DFT results

Al2SiO5 in #63
functional: PBE+D3(BJ)
remark: doubtful: it includes the strain energy of another functional's geometry
relative energy vs. the P-1 polymorph: 90.92 meV/atom

HfTiSi4 in #38, +2% [001] uniaxial strain
functional: SevenNet-0 (machine-learned potential)
volume: 16 A^3/atom

W2Se3S, 2D form
functional: r2SCAN meta-GGA
remark: doubtful
VBM depth below vacuum: 5.6 eV

zabuyelite (Li2CO3) in C2/c, +0.8% biaxial strain in the (001) plane
functional: DFT (PBEsol)
longest center-to-vertex distance in the O coordination polyhedron: 1.302 Å
out-of-plane strain ε⊥ for the (001) orientation: -1.357 %

CdZn5O6 in #8
functional: CHGNet 0.3.0+D3(BJ) (machine-learned potential)
volume: 13 A^3/atom

ZrGe3O8 in #6
functional: SevenNet-0 (machine-learned potential)
ΔHf: -2.0 eV per atom

Ta2NbMoC3 in #160, at p = 10 GPa
functional: DFT (PBE)
calculated electronic band gap: 0.0 eV

KCuO in #139
functional: DFT (PBE)
remark: doubtful
hole effective mass (harmonic mean over directions): 4.550 mₑ

In2GaAlN4 in #8
functional: SevenNet-l3i5 (machine-learned potential)
volume: 13 A^3/atom

Ge2BiAsTe5 in #156, P3m1 chemical order, 40% hetero-pairs
functional: MACE-MPA-0 (machine-learned potential)
remark: doubtful: it includes the strain energy of another functional's geometry
E − E(P3m1 order, 20% unlike pairs): 0.004 meV/atom

MoW3S6Se2 in #8, -1.6% [001] uniaxial strain
functional: PBE+D3(BJ)
volume: 18 A^3/atom

Bi2RuFeO6 in #146, under biaxial strain of +3% in the (0001) plane, other dimensions fixed
functional: PET-OMat-S (machine-learned potential)
strain energy Es: 20.93 meV/atom
average in-plane stress (σxx + σyy)/2 (tensile > 0): 7.753 GPa

Hf2Zn in I4/mmm
functional: DFT (PBEsol)
volume: 19 A^3/atom

Fe3CoB4 in #6
functional: PET-OMat-S (machine-learned potential)
lowest optical phonon frequency at Γ (imaginary shown as negative): 195.9 cm^-1

GeBi2Se2Te2, 2D form
functional: DFT-LDA
remark: doubtful
EA: 4.7 eV

Cs3YBr6 in #225, at p = 6 GPa
functional: rSCAN
CBM effective mass: 0.71 mₑ

In2GeSiO7 in Cm
functional: WC
calculated Eg (direct): 2.413 eV

rhombohedral NdOF
functional: DFT (PBEsol)
largest local magnetic moment (spin contribution): 2.831 μ_B

HfTa3C2As2 in #156
functional: DFT-LDA
electronic DOS in a window of about ±0.2 eV centered on the Fermi energy: 0.812 states/eV per atom

Ga2B2N3P in Pmm2
functional: GW (G₀W₀@PBEsol)
calculated Eg (direct): 2.439 eV

NiPd in #166
functional: DFT-LDA
volume: 12 A^3/atom

CrMnP in P4/nmm
functional: DFT (PBE)
calculated electronic band gap: 0.0 eV

NiAs-type MgS in #194
functional: AM05
lowest optical phonon frequency at Γ (imaginary shown as negative): 171.8 cm^-1
ε∞ (isotropic average): 5.484
long-wavelength refractive index n∞ averaged over polarisation directions: 2.342
linear birefringence (e-ray index minus o-ray index): 0.004
experiment: MgS (B1, Fm-3m): refractive index = 2.271 (at 589 nm); MgS (rock salt, Fm-3m): electronic permittivity = 5.1

In4AlBN6 in #156, at p = 12 GPa
functional: CHGNet 0.3.0 (machine-learned potential)
volume: 13 A^3/atom